{"formula": "wurtzite Al0.75Sc0.25N with 16.7% Ga on the cation sublattice", "case": "film orientation (0001), biaxial strain -1%, one Al28Sc12Ga8N48 SQS, switching path: uniform, via layered hexagonal", "xc": "r2SCAN", "Ps = ΔP/2 along the c axis [μC/cm2]": 124.7}
{"formula": "wurtzite GaN with 16.7% B on the cation sublattice", "case": "film orientation (0001), biaxial strain -2%, one Ga40B8N48 SQS, switching path: uniform, via layered hexagonal", "xc": "r2SCAN", "Ps = ΔP/2 along the c axis [μC/cm2]": 148.3}